DFT results

* ordered Mg0.5Zn0.5Te(100) surface in Pmn21, 6.7 Å thick film: PBE CBM depth below vacuum 3.25 eV
* WTe2 (tungsten(IV) telluride), freestanding sheet, biaxially strained in-plane by +2%: PBE CBM depth below vacuum 3.66 eV
* BiSbTe3, freestanding sheet: r²SCAN CBM depth below vacuum 4.16 eV
* GeSiN2O(010) surface in Cm, 7.5 Å thick film: PBE+D3(BJ) CBM depth below vacuum 4.96 eV
* SnSi2O6(001) surface in C2/c, 10.2 Å thick film: PBE CBM depth below vacuum 5.85 eV
* Na2Te in Fm-3m, (110) surface, 7.8 Å film: HSE06@PBE CBM depth below vacuum 2.52 eV
* PtS2 in P-3m1, sheet, 2 layers: LDA CBM depth below vacuum 4.72 eV
* B1 lead monoselenide(001) surface, 12.2 Å thick film: PBEsol CBM depth below vacuum 3.61 eV; vs lab value: PbSe (Fm-3m): electron affinity 4.2 eV
* SiO2, (001) film, about 9 Å thick, with S for the outermost O: rev-vdW-DF2 CBM depth below vacuum 4.45 eV
* molybdenum tungsten telluride Mo2WTe6, freestanding sheet: RPBE CBM depth below vacuum 3.54 eV
* Ge2Si(100) surface in Imma, hydrogen-terminated film, 4.0 Å thick: HSE06@PBE CBM depth below vacuum 2.46 eV
* ordered Sc0.6In0.2Al0.2N(010) surface in Imm2, 4.5 Å thick film: PBE CBM depth below vacuum 2.51 eV